formula & system & theory & remark & base-10 logarithm of the uptake rate on Mo(110) relative to Si3N4 at 250 °C & base-10 logarithm of the uptake rate on Mo(110) relative to Si3N4 at 400 °C & base-10 logarithm of the uptake rate on Mo(110) relative to Si3N4 at 550 °C \\
\hline
bare Mo(110) versus amorphous Si3N4 with 4.3 NH2 and 4.3 NH per nm² & initial uptake of MoCl5 after the inhibitor benzaldehyde (100 Pa; a layer with a one-molecule gap in each cell wherever it stays), precursor at 10 Pa & transition-state theory on r2SCAN+rVV10 (no better than guessing on published processes) & this method missed its lab check on sticking probabilities; first steps on ideal surfaces, not a film's selectivity; one patch of a glass that a learned potential made; the slab has a lower form; this approach missed its lab check on selectivity; uptake on Mo(110) may be too high; uptake on Si3N4 may be too high & 0.0 & 0.1 & 0.5 \\